| formula | system | functional | remark | ¹¹⁵In quadrupole coupling C_Q (eQV_zz/h) [MHz] |
|---|---|---|---|---|
| glassy InGaZnO4 | In atom (bonded to 5 O; to 6 O without the defect; 2.21 Å from the defect) at an O vacancy (charge 0; the missing O was bonded to 2 In and 1 Ga; nearest metals In at 1.4 Å, Ga at 1.7 Å, In at 2.2 Å, Ga at 3.7 Å and Ga at 3.7 Å) | LAK on r²SCAN geometries | such values missed their lab check, which had only other elements; a learned potential made the glass | -298 |